First-principles data

formula; space group; system; functional; remark; mean electron mass [m_e]; measured
R-Nb2O5; C2/m; -; GGA-PBEsol; -; 0.59; Nb2O5 (α): electron mass 4 m_e (oxygen-deficient, n-type, Seebeck effect)
ordered Sn0.625Ge0.375O; P4mm; -; LAK; -; 0.29; -
C16H16N2S4; P-1; -; HSE06+D3(BJ); doubtful; 3.67; -
CaBiTe2Br; C2/m; -; GGA-PBEsol; -; 0.21; -
Ti4N2O5; I4cm; -; GGA-PBEsol; -; 1.00; -
Cs2SiCl5Br; I4mm; -; DFT-LDA; -; 0.62; -
C6H11NO2; P-1; +1.5% uniaxial strain along [010]; r2SCAN+D3(BJ); doubtful: a label or description may not fit the structure that was computed; 2.39; -
C5FeO5; C2/c; -; DFT-LDA; -; 4.76; -
8H-SiC; P63mc; -; TASK; -; 0.35; SiC (phase not stated): electron mass 0.6 m_e
thortveitite-type scandium pyrosilicate; -; at 2.5 GPa; HSE06 hybrid DFT; -; 1.75; -
sodium lanthanum titanate; P4/mmm; -; revTPSS; doubtful; 0.61; -
InCoZrMg; F-43m; on the lattice of MgZrIrIn; DFT-LDA; -; 1.26; -